Computed values

triclinic CdIn₁₀GeTe₁₂Se₆ in P1, triclinic, interstitial Ag atom (Agᵢ) / r²SCAN+rVV10 / lattice volume expansion due to a single silver interstitial 22.1 Å^3 / net spin moment change of the simulation cell after inserting one silver atom 0.00 μB
rhombohedral AlMo(PO₄)₃ in R3̄, rhombohedral, interstitial Ag atom (Agᵢ) / r2SCAN meta-GGA / lattice volume expansion due to a single silver interstitial 9.7 Å^3 / net spin moment change of the simulation cell after inserting one silver atom 0.99 μB
In4Se3S3 in P3m1, interstitial Ag / r²SCAN+rVV10 / lattice volume expansion due to a single silver interstitial 35.9 Å^3 / net spin moment change of the simulation cell after inserting one silver atom 0.00 μB
trigonal ordered CdSe₀.₈S₀.₂ in P3m1, trigonal, interstitial Ag atom (Agᵢ) / r²SCAN+rVV10 / lattice volume expansion due to a single silver interstitial 17.0 Å^3 / net spin moment change of the simulation cell after inserting one silver atom 0.00 μB